transition-state theory on r2SCAN+rVV10 predicts that RuO4 adsorbed on a full inhibitor layer of 1-octanethiol (bound by OctSH → C8H17S* + ½ H2; 6.1 per nm²), less one molecule per cell, on bare copper(111) (at a gas pressure of 10 Pa, in a 1.48 nm² simulation cell) (remark: not checked against measurements; with estimated vibrations) has a log10 of the equilibrium fractional coverage of the molecular (non-dissociated) precursor state at 250 °C, ignoring its reactions of 0.0.
r2SCAN+rVV10 gives the reaction Ru(tmm)(CO)3 → Ru(tmm)(CO)2* + CO* (Ru(tmm)(CO)3 = tricarbonyl(trimethylenemethane)ruthenium) at a full inhibitor layer of benzenethiol (bound by PhSH → C6H5S* + ½ H2; 1.9 per nm²) on bare ruthenium(0001) (A = 1.57 nm² per cell) (remark: not checked against measurements; the inhibitors move aside, over an unknown barrier) a reaction energy from the separated reactants to the adsorbed products of -0.87 eV.